Computed values

* Sn2Zr2S4TeSe3, nanosheet: PBE (remark: doubtful) work function 5.83 eV
* Sn3ZnO4 (Pmm2): r2SCAN+D3(BJ)-ATM V/N 17.2 Å^3/atom
* GeBi2Sb2Te7 (P3m1), Br on the Te site (site 2 of 7), 1/21 substitution: MACE-MPA-0 (machine-learned potential) (remark: doubtful: it includes the strain energy of another functional's geometry) substitution energy E_sub -0.52 eV
* CuAl2-type NiTa2, (101)-oriented surface, 3.8 Å thick film: PBE surface formation energy 2.66 J/m2
* SnAlCu6 (Pmm2): PBE (remark: doubtful) mixing energy relative to Cu3Sn and Cu3Al in the Pmmn structure 13.91 meV atom⁻¹
* GaAlO3 (R-3), neutral Al interstitial, 40-atom cell, from the pure elements: PBE (remark: doubtful: it includes the strain energy of another functional's geometry) E_f 6.37 eV
* rhombohedral Al4C3 (R-3m), (10-11) surface, 8.7 Å film: PBEsol theoretical direct gap E_g,dir 1.682 eV
* huntite-type Fe3YB4O12 (R32), N on the O site (site 3 of 3), 8.33% N substitution: r²SCAN (remark: not the ground state) total magnetic moment per cell 14 Bohr magnetons, largest single-site spin moment (m_max) 4.195 Bohr magnetons